First-principles data

## polar orthorhombic (Pca21) Hf0.5Zr0.5O2 with Sc on 6.25% of the cation sites and Ta on 6.25% of the cation sites, stress-free, one quasi-random Hf14Zr14Sc2Ta2O64 cell, single domain, axis 1 the long one and 3 along the polarization as counted from fluorite
r²SCAN results
remark: not checked against measurements
piezoelectric constant e33: -1.38 C/m²
piezoelectric constant e31: -2.07 C/m²
piezoelectric constant e32: -1.67 C/m²
piezoelectric constant e15: -0.34 C/m²
piezoelectric constant e24: 0.67 C/m²